DFT results

At the r2SCAN level, the Σ5 (310)[001] symmetric tilt coincidence-site-lattice boundary in CsCl-type IrAl with Ti occupying the Ir site (Γ = 1/0.85 atoms/nm²) (remark: not checked against measurements) shows a segregation energy from a substitutional site in bulk IrAl (negative if bound) (most stable site) of -1.32 eV.